{"compound": "lithium copper aluminum sulfide LiCuAl2S4", "space_group": "I-4, tetragonal", "method": "r2SCAN meta-GGA", "E_ST (hole) [eV]": 0.17, "energy of the self-trapped hole level above the valence band maximum [eV]": 0.42}
{"compound": "CdAs2O6", "space_group": "P-31m, trigonal", "method": "r2SCAN meta-GGA", "bulk modulus [GPa]": 152}
{"compound": "MgLiB3C3", "space_group": "R-3c, rhombohedral", "method": "r2SCAN meta-GGA", "energy relative to competing phases [meV atom⁻¹]": 46, "cohesive energy (E_coh) [eV per atom]": 5.85}
{"compound": "Pd8Rh9Mn4Mg12Sr2(0001) surface", "space_group": "P-3m1, trigonal", "method": "r2SCAN+rVV10", "electron work function [eV]": 2.65}